LDA gives niobium molybdenum silicide (NbMo$_{2}$Si$_{6}$) in C222 an electronic DOS in a window of about ±0.2 eV centered on the Fermi energy of 0.277 states/eV per atom.
HISS predicts that hafnium tungsten silicide (HfWSi) in Ima2 has an electronic DOS in a window of about ±0.2 eV centered on the Fermi energy of 0.327 states/eV per atom.
WC predicts that NbPt in Pmma has an electronic DOS in a window of about ±0.2 eV centered on the Fermi energy of 0.854 states/eV per atom and a Fermi-surface average of v$_{F}$ of 4.062 10⁵ m/s.
SOGGA gives the Mn-Ni compound MnNi$_{5}$ in Cmmm an electronic DOS in a window of about ±0.2 eV centered on the Fermi energy of 1.178 states/eV per atom, a near-E$_{F}$ spin polarization of -19.38 % and a highest spin magnetic moment among all atomic sites of 3.049 μB.
WC predicts that the Sr-Au compound SrAu$_{3}$ in R-3m has an electronic DOS in a window of about ±0.2 eV centered on the Fermi energy of 0.318 states/eV per atom and a Fermi-surface average of v$_{F}$ of 7.734 10⁵ m/s.
HSE06 predicts that Ag3BiS4 in C2/m (on the lattice of Ag3BiSe4) has an electronic DOS in a window of about ±0.2 eV centered on the Fermi energy of 0.231 states/eV per atom.
PBEsol gives ordered Ga$_{0.5}$Al$_{0.5}$O in R-3m ([1-100] axis strained by +2.4%, remaining dimensions unchanged) an electronic DOS in a window of about ±0.2 eV centered on the Fermi energy of 0.034 states/eV per atom, an energy relative to the unstrained structure of 5.814 meV per atom and a σ$_{uniaxial}$ (tensile > 0) of 7.214 GPa.
rev-vdW-DF2 gives the Ti-W-Al compound Ti$_{2}$WAl$_{5}$ in Pmm2 an electronic DOS in a window of about ±0.2 eV centered on the Fermi energy of 0.574 states/eV per atom.